Calculated properties

- gas-phase dissociative ionization e⁻ + Fe(CO)3(CNMe) → Fe(CO)2(CNMe) + CO⁺ + 2 e⁻, CNMe: methyl isocyanide: ωB97M-V//ωB97X-D3(BJ) (remark: not checked against measurements; the double hybrid and the other functionals disagree; a ground state's spin is unsure) thermochemical threshold at 0 K 15.53 eV
- SiMe3(NMe2) adsorbed on bare Si(100), with buckled dimers (p(2×2)), associative (non-dissociative) adsorption at 0.85 nm⁻²: rev-vdW-DF2//r²SCAN+rVV10 (remark: the same calculation in r2SCAN+rVV10 missed its lab check) binding energy to the surface (negative if bound) -1.53 eV
- gaseous gallium triiodide (GaI3), Ga atom (bonded to 3 I), isolated molecule: RPBE ΔSCF on r²SCAN+rVV10 geometries (remark: its lab check passed, but lacked some of these elements) shift in gallium 2p3/2 core-electron binding energy (ΔCEBE) from Ga bonded to 3 C in the free Ga(CH₃)₃ molecule 1.85 eV
- the transition state in the aqueous cleavage of the B-F bond of [BF3-F]⁻ by water, 3 further explicit waters, in pure water, direct path with no adduct; at this point: B-O forms and B-F breaks: ωB97M-V/SMD//B3LYP-D4 WBI(B–F_leaving) 0.12, intrinsic atomic orbital partial charge on the central boron atom 1.14 e, q_IAO(leaving F) -0.65 e, Wiberg bond index of the forming B–O bond 0.18
- InGaZnO4 (amorphous, low density, 5.24 g/cm³), O atom (of a hydroxyl; neighbours In at 2.11 Å (which has 5 O), Zn at 2.17 Å (4 O), Zn at 2.19 Å (4 O); H at 0.973 Å; 0.97 Å from the defect) at interstitial H (charge +1; as a hydroxyl; nearest metals In at 2.6 Å, Zn at 2.7 Å, Zn at 2.7 Å, Zn at 2.7 Å and Ga at 3.3 Å), smeared by 1 eV, energy axis anchored to the peak position measured for ZnO: LAK with a full core hole on r²SCAN geometries (remark: such values missed their lab check; a learned potential made the glass) leading-edge position of the O K-edge XAS at σ_abs = 0.25 Mb 533.50 eV, center of gravity of the O K-edge absorption from 528 to 548 eV 539.04 eV, X-ray absorption peak energy E_p (O K edge, 1st of 2 peaks) 537.3 eV, hν at the 2nd of 2 O K-edge absorption maxima 545.5 eV
- potassium ad-atom on a free-standing single sheet of hexagonal BN: rev-vdW-DF2 (remark: such values missed their lab check) transition level ε(+/0) measured from the VBM 2.37 eV, vacuum-aligned ε(+1/0) -3.60 eV
- 1,3-CHD* → cyclo[CH2CHCHCHCHCH]* + H* on the Ru(10-11) surface, chd: 1,3-cyclohexadiene: rev-vdW-DF2 (remark: this method missed its lab check; the top lies below the separated reactants or products) activation energy (E_a) relative to the adsorbed reactant state -0.03 eV, energy of the activated complex relative to the reactant in the gas phase -2.76 eV
- [Fe(C6H4O2)(OH)(H2O)3](aq), distorted octahedral, sextet, ligand bound by 2 phenolic O; ligand, in any protonation state: catecholate: B3LYP-D4/C-PCM with no outer waters bond distance d(O–H) for the H with the most positive atomic charge 0.971 Å, ZPE 450.4 kJ/mol, number of atoms directly bonded to the iron atom 6